Calculated properties

Calculations on Ni on C's site in 4H-SiC (P63mc) (4H polytype, quasi-cubic (k) C site, neutral, 1e20 defects/cm³, averaged over directions) with HSE06 (partly with r2SCAN force constants) + T-matrix and Boltzmann transport (remark: the same calculation in r2SCAN missed its lab check; from a small supercell, whose images affect the defect strongly) yield a lattice thermal conductivity suppression (1 − κ_L/κ_L,0) at 300 K of 75 % and a defect contribution to the thermal resistivity at 300 K of 6.2 m K/kW.